Calculated properties

RbTiPBr2 [P-6m2], (11-20) surface, 4.2 Å film | r²SCAN | CBM depth below vacuum: 2.9 eV
ilmenite-type LiNbO3 [R-3], (0001) surface, 4.7 Å film | PBEsol | CBM depth below vacuum: 2.5 eV; vs experiment: LiNbO3 (R3c): electron affinity 1.5 eV
2H-indium monoarsenide, (10$\bar{1}$0) face, 11.1 Å film | LDA | CBM depth below vacuum: 4.4 eV; vs experiment: InAs (phase not stated): electron affinity 4.9 eV (vacuum-cleaved surface)
cristobalite-type germanium(IV) oxide [P4$_1$2$_1$2], (001) face, 9.1 Å film | PBE+D3(BJ) | CBM depth below vacuum: 6.0 eV